compound & symmetry & method & interband part of Im ε(ω) at a photon energy of 3 eV & interband part of Im ε(ω) at a photon energy of 5 eV \\
\hline
RhIrPd & Pmmn, no. 59 & DFT-r2SCAN & 13 & 4.4 \\
Ho3Ag3Ga8 & Immm, no. 71 & DFT-r2SCAN & 21 & 6.4 \\